Calculated properties

We ran transition-state theory with Eckart tunneling on ωB97M-V//ωB97X-D3(BJ) on the reaction of MoCl₄ with H₂O₂ to form Mo(OOH)Cl₃ and HCl in the gas phase (remark: this method missed its lab check on rates) and found that its log10 of the rate constant in cm³ molecule⁻¹ s⁻¹ (100 °C, high-pressure limit) is -15.0, its log10 of the rate constant in cm³ molecule⁻¹ s⁻¹ (200 °C, high-pressure limit) is -14.8, its log10 of the rate constant in cm³ molecule⁻¹ s⁻¹ (300 °C, high-pressure limit) is -14.6 and its log10 of the rate constant in cm³ molecule⁻¹ s⁻¹ (400 °C, high-pressure limit) is -14.4. When the reaction PH2* → PH* + H* (decomposition of an adsorbed fragment; the group's H moves to a surface Si atom that is bonded to its site) at the two atoms of one dimer (Si-PH2 and bare Si) on otherwise H-passivated 3C-SiC(001)-2×1 (1.52 nm² cell) is calculated with r²SCAN+rVV10 (remark: the reference surface relaxed to a lower form), the length of the new H-Si bond in the product is 1.48 Å. When the band of the O-H stretch of hydrogen-bonded OH bonded to two Hf (one mode per cell) at the reacting site before the step O-H* + RuCp2 → O-Ru(C5H5)* + CpH on hydroxylated m-HfO₂(1̄11) surface (OH coverage: 2.3 nm⁻² terminal, 2.3 nm⁻² bridging) (1.3 nm² cell) is calculated with r²SCAN+rVV10 (remark: not checked against measurements), the infrared intensity (per cell, field normal to the surface) is 35 km/mol. We ran DFT-HSE06 on Ti on La's site in hexagonal La2O3 [P-3m1] (net spin 1 μB at charge 0 and 0 μB at charge -1, in a metastable form at charge -1) (remark: a lower electronic state was found; the host also self-traps holes; such energies were too low in their lab check) and found that its vertical emission energy if radiative (hole capture at charge -1) is 3.93 eV. When gaseous SbMe2(tBu) (name: (tert-butyl)dimethylantimony) is calculated with binary-encounter-Bethe (BEB) theory on G0W0 levels//ωB97X-D3(BJ) (remark: not checked against measurements), the electron energy at the peak of the ionization cross section is 66 eV. We ran ωB97M-V/SMD//B3LYP-D4 on the aqueous cleavage of the Si-C bond of SiF3-C6H5 (a cluster model of a low-k film, as made or after a plasma) by F⁻ (3 further explicit waters, etchant at 1 mol/L, associative path) (remark: this method missed its lab check) and found that its Gibbs energy of the first intermediate relative to the separated reactants (adduct, 25 °C) is -20.2 kJ/mol, its Gibbs energy of the second transition state relative to the separated reactants (Si-O forms, 25 °C) is 0.9 kJ/mol, its Gibbs energy of the second intermediate relative to the separated reactants (adduct, 25 °C) is -4.6 kJ/mol, its Gibbs energy of the third transition state relative to the separated reactants (Si-C breaks and H transfer, 25 °C) is 97.3 kJ/mol and its Gibbs energy of the product complex relative to the separated reactants (25 °C) is -118.7 kJ/mol. We ran CCSD(T) with measured sublimation enthalpies and rev-vdW-DF2's formation energy of the solid on the net deposition reaction Ti(C₆H₆)₂ (g) + 2 SiH₃CH₃ (g) -> TiSi₂ (s) + 2 C₆H₆ (g) + 2 H₂ (g) + 2 CH₄ (g) and found that its reaction enthalpy at 298 K is -2.43 eV. When CH₃NH* → CH₂NH* + H* on the Al-terminated Ni₂Al₃(101̄1) surface is calculated with RPBE//rev-vdW-DF2 (remark: not checked against measurements), the reaction energy (each species adsorbed separately) is 0.16 eV. We ran r²SCAN+rVV10//rev-vdW-DF2 on the elementary step CH₃* → CH₂* + H* at the Co/Si-terminated (110) surface of CoSi₂ (remark: the same calculation in rev-vdW-DF2 missed its lab check) and found that its activation barrier from the adsorbed reactant is 0.55 eV. When the reaction (CH3)3CNH2* → CH3C(CH2)(CH3)NH2* + H* on Ru(0001) precovered with 2.9 PF3 per nm² (1.02 nm² cell) is calculated with optB88-vdW//rev-vdW-DF2 (remark: the same calculation in rev-vdW-DF2 missed its lab check on clean surfaces' barriers; any barrier to entering the layer is left out), the energy of the transition state relative to the gas-phase reactant is -0.96 eV. When AlCl* → Al* + Cl* bond scission on Al/Rh-terminated RhAl (110) pre-covered with 7.9 P nm⁻² (1.01 nm² cell) is calculated with harmonic transition-state theory on r²SCAN+rVV10//rev-vdW-DF2 (remark: the same calculation in rev-vdW-DF2 missed its lab check on clean surfaces' barriers; the layer has a lower arrangement that the search missed; the barrier may be too high, as the path starts above the reactants' lowest state; the surface itself rearranges; counts from the reactant's rearranged layer; the top may be too high, as its layer is in a higher form than the reactant's; the search may have missed a lower arrangement of the layer), the log10 of the reaction probability per collision from the gas (300 °C) is -1.5. When a gain peak (mostly the O-H stretch of hydrogen-bonded OH bonded to two Al; the lower in wavenumber of 2 such) in the infrared difference spectrum (after less before, reacting groups only, field normal to the surface, 20 cm-1 line width) of the step O-SiMe3* + AlMe3 → O-AlMe2* + SiMe4 (earlier: SiMe3(NMe2) binds at O-H and loses NMe2 as HNMe2) on hydroxyl-covered (0001) face of alpha-Al₂O₃ with 15.3 bridged OH groups/nm² (1.4 nm² cell) is calculated with r²SCAN+rVV10 (remark: such values missed their lab check in r2SCAN+rVV10; the product may have lower forms), the harmonic wavenumber is 3610 cm-1. We ran DFT-r2SCAN on cleavage through a sheet of interstitial H in the (100) plane of copper [#225] (3.92 H per nm² or 1 per 4 primitive cells of the plane, neutral cell, cut between atomic planes 1.79 Å apart) and found that its change in the relaxed work of separation per H atom (its segregation energy from the crystal to the new surface, negative if it embrittles) is -0.69 eV and its relative change in the relaxed work of separation (from the pure crystal's) is -12.4 %. When the reaction O-SnMe3* + NH3 → O-SnMe2(NH2)* + CH4 (co-reactant's ligand exchange; following O-H* + SnMe4 → O-SnMe3* + CH4; the grafted Sn is bonded to one O of the surface) on hydroxylated α-cristobalite SiO₂(101) (single silanols, 4.9 OH/nm²) (1.63 nm² cell) is calculated with r²SCAN+rVV10, the length of the new Sn-N bond in the product is 2.06 Å and the length of the new H-O bond in the product is 1.01 Å. When sodium interstitial in amorphous Ru₅₀Ti₅₀ (relaxed from the largest voids, mean over sites) is calculated with DFT-r2SCAN (remark: a learned potential made the glass), the Bader charge of Na (at rest) is 0.70 e, the Bader volume of Na (at rest) is 7.1 Å³, the magnetic moment of Na (at rest) is 0 μB and the distance from Na to its nearest atom (at rest) is 2.53 Å. We ran LDA on r²SCAN+rVV10 geometries on a shorted FeCAP made of (001)-oriented Pca21 HfO₂ and Pt(111) electrodes (8 cation planes thick, fcc Pt strained to fit the film, abrupt single-domain model, polarization counted from cubic fluorite) (remark: the same calculation in r2SCAN+rVV10 missed its lab check; the electrode is strained by up to 6.2%; an electrode reconstructed; includes any change in the interface's bonding) and found that its change in the electron barrier on polarization switching (pointing away from the electrode minus toward it) is -0.52 eV.